DFT results

According to HSE06, the (100) facet of Nb3Ni5Sb5 (niobium nickel antimonide) (space group C2) (4.6 Å film) has a calculated band gap of 0.00 eV.
At the HSE06 level, the Zr-Pd-In compound ZrPd6In (space group P4/mmm) shows a calculated band gap of 0.00 eV.
According to HSE06, Ca4CuNi3Si8 (calcium copper nickel silicide) (space group C2/m) has a calculated band gap of 0.00 eV.
At the HISS level, Cu2HgSiSSe3(010) surface (space group Cm) (4.0 Å film) shows a calculated band gap of 2.49 eV.
According to PBEsol, a (010)-oriented slab of Cu5Sb (copper antimonide) (about 8 Å thick, with As for the outermost Sb) has a calculated band gap of 0.00 eV.
At the HSE06 level, BaCaMg2Bi4 (space group Imma) shows a calculated band gap of 0.00 eV.
At the HSE06 level, the Mg-Rh-Pt compound Mg3RhPt2 (space group P-3m1) shows a calculated band gap of 0.00 eV.
At the HSE06 level, the (010) facet of SrLaO4 (strontium lanthanum oxide) (space group Cm) (4.1 Å film) shows a calculated band gap of 0.00 eV.